Cu3In (space group I4/mmm), (100) surface, 9.5 Å film
functional: DFT-r2SCAN
DOS within ~0.2 eV of E_F: 0.331 states/eV per atom

Ru₂YbSi₂(100) slab (space group I4/mmm, No. 139), slab thickness = 4.1 Å
functional: r²SCAN+rVV10
remark: doubtful
DOS within ~0.2 eV of E_F: 0.574 states/eV per atom

NiPtFe₂(112̄0) slab (space group R3̄m, No. 166), slab thickness = 6.5 Å
functional: DFT-r2SCAN
DOS within ~0.2 eV of E_F: 0.769 states/eV per atom
near-E_F spin polarization: -62.20 %
highest spin magnetic moment among all atomic sites: 3.307 Bohr magnetons

MoV₃(010) slab (space group Immm, No. 71), slab thickness = 12.8 Å
functional: DFT-r2SCAN
DOS within ~0.2 eV of E_F: 1.364 states/eV per atom

Mo₂Ta₆Hf (space group C2/m, No. 12)
functional: DFT-HSE06
DOS within ~0.2 eV of E_F: 0.772 states/eV per atom

Al₃Cu₂Ta₃(112̄0) slab (space group P3m1, No. 156), slab thickness = 6.5 Å
functional: HISS
DOS within ~0.2 eV of E_F: 0.365 states/eV per atom

ScTe(110) slab (space group P4/nmm, No. 129), slab thickness = 14.1 Å
functional: r²SCAN+SOC
DOS within ~0.2 eV of E_F: 0.577 states/eV per atom

Ga₅Co₂Ba (space group Immm, No. 71)
functional: DFT-PBEsol
DOS within ~0.2 eV of E_F: 0.576 states/eV per atom
modulus of rigidity (Hill average): 42.69 GPa
Hill-averaged Young's modulus: 105.0 GPa
Voigt-Reuss-Hill Poisson ratio ν_VRH: 0.229
polycrystalline longitudinal elastic wave velocity v_l: 4.167 km/s
polycrystalline transverse sound velocity: 2.470 km/s

PtCu6 (space group R-3)
functional: DFT-r2SCAN
DOS within ~0.2 eV of E_F: 0.295 states/eV per atom

CrSi2-type TaGe₂(112̄0) slab, slab thickness = 9.1 Å
functional: DFT (LDA)
remark: doubtful
DOS within ~0.2 eV of E_F: 0.359 states/eV per atom

GaZnAg₂Ca₄(112̄0) slab (space group R3̄m, No. 166), slab thickness = 5.1 Å
functional: DFT-r2SCAN
DOS within ~0.2 eV of E_F: 0.752 states/eV per atom

Au₄PtSc₅(110) slab (space group P4/mmm, No. 123), slab thickness = 7.1 Å
functional: DFT-PBEsol
remark: doubtful
DOS within ~0.2 eV of E_F: 0.993 states/eV per atom

Al₆CuPt₃(112̄0) slab (space group P3m1, No. 156), slab thickness = 8.4 Å
functional: mBEEF
remark: doubtful
DOS within ~0.2 eV of E_F: 0.373 states/eV per atom

Sn₂Ti₂Sc₂N(001) slab (space group I4/mmm, No. 139), slab thickness = 22.1 Å
functional: DFT-HSE06
DOS within ~0.2 eV of E_F: 0.481 states/eV per atom

Ag₂AuMg₃, (101) slab, t_film ≈ 9 Å, surface ∥ parent {310}_cubic, outermost Ag → Li
functional: TM
DOS within ~0.2 eV of E_F: 0.409 states/eV per atom

AlAu(100) slab (space group P4/nmm, No. 129), slab thickness = 10.6 Å
functional: DFT-PBEsol
DOS within ~0.2 eV of E_F: 0.315 states/eV per atom

AlCu₅(101̄0) slab (space group P6̄2m, No. 189), slab thickness = 3.8 Å
functional: DFT-PBEsol
DOS within ~0.2 eV of E_F: 0.347 states/eV per atom

Sn₃Yb(111) slab (space group Pm3̄m, No. 221), slab thickness = 5.3 Å
functional: DFT-r2SCAN
remark: doubtful
DOS within ~0.2 eV of E_F: 0.528 states/eV per atom

Cs2NbBr2I4 (space group C2/m), (110) surface, 6.8 Å film
functional: DFT-r2SCAN
DOS within ~0.2 eV of E_F: 1.178 states/eV per atom

Sn₆AuPd₃(112̄0) slab (space group R3̄m, No. 166), slab thickness = 6.6 Å
functional: DFT-r2SCAN
remark: doubtful
DOS within ~0.2 eV of E_F: 0.473 states/eV per atom

AlZr₃N (space group Cmcm, No. 63)
functional: DFT-r2SCAN
DOS within ~0.2 eV of E_F: 0.525 states/eV per atom

Ni₅Si(001) slab (space group Pmmn, No. 59), slab thickness = 9.8 Å
functional: DFT-r2SCAN
DOS within ~0.2 eV of E_F: 0.934 states/eV per atom
near-E_F spin polarization: -45.20 %
highest spin magnetic moment among all atomic sites: 0.622 Bohr magnetons

NiTiSrAs₂(100) slab (space group I4̄m2, No. 119), slab thickness = 5.9 Å
functional: DFT-PBEsol
DOS within ~0.2 eV of E_F: 0.654 states/eV per atom
highest spin magnetic moment among all atomic sites: 0.425 Bohr magnetons

WV₂(101̄0) slab (space group P3̄m1, No. 164), slab thickness = 3.7 Å
functional: HSEsol
DOS within ~0.2 eV of E_F: 0.716 states/eV per atom